Computed values

MACE-MPA-0 (machine-learned potential) run on Co2FeAl [P4/mmm], (110) surface, 6.1 Å film finished: surface energy = 2.1 J/m2
PET-OMat-S (machine-learned potential) run on HfZrO₄(001) slab [#113], 19.3 Å thin film finished: surface energy = 1.6 J/m2
PBE+D3(BJ) run on rutile SnO2 [P42/mnm], (110) surface, 10.2 Å film (remark: doubtful: it includes the strain energy of another functional's geometry) finished: surface energy = 1.4 J/m2
PET-MAD-S 1.6 (machine-learned potential) run on WMo(100) slab [#65], 4.7 Å thin film finished: surface energy = 4.0 J/m2
revPBE run on Ca₂PdCd(010) slab [#38], 8.3 Å thin film (remark: doubtful: it includes the strain energy of another functional's geometry) finished: surface energy = 0.5 J/m2
AM05 run on GeSiC₂(11-20) slab [#160], 4.7 Å thin film (remark: doubtful: it includes the strain energy of another functional's geometry) finished: surface energy = 2.1 J/m2
PET-OMat-S (machine-learned potential) run on Pd(001) slab, 17.6 Å thin film finished: surface energy = 1.5 J/m2 [experimental value: Pd (fcc, Fm-3m): mean surface energy = 2.1 J/m²]
revPBE run on pyrite-type NiS₂(110) slab, 5.9 Å thin film (remark: doubtful: it includes the strain energy of another functional's geometry) finished: surface energy = 0.3 J/m2
PBEsol run on N-melilite La₂Si₃N₄O₃(100) slab, 3.9 Å thin film finished: surface energy = 1.6 J/m2
SevenNet-0 (machine-learned potential) run on rock-salt ZrC [Fm-3m], (001) surface, 14.0 Å film finished: surface energy = 1.7 J/m2 [experimental value: ZrC (Fm-3m): mean surface energy = 0.9 J/m²]
PBE+D3 run on KSb(010) slab [#14], 14.2 Å thin film (remark: doubtful: it includes the strain energy of another functional's geometry) finished: surface energy = 0.4 J/m2
LAK run on LuNbO₄(001) slab [#4], 5.3 Å thin film (remark: doubtful: it includes the strain energy of another functional's geometry) finished: surface energy = 2.1 J/m2
PET-OMat-S (machine-learned potential) run on NiS(101) slab [#131], 8.5 Å thin film finished: surface energy = 0.7 J/m2
LDA run on MgC₂(001) slab [#139], 11.2 Å thin film (remark: doubtful: it includes the strain energy of another functional's geometry) finished: surface energy = 1.3 J/m2
PBE+D2 run on Heusler LiAg₂Sn(110) slab, 6.9 Å thin film (remark: doubtful: it includes the strain energy of another functional's geometry) finished: surface energy = 1.2 J/m2
PBE run on VNbO₄(100) slab [#44], 6.0 Å thin film finished: surface energy = 0.4 J/m2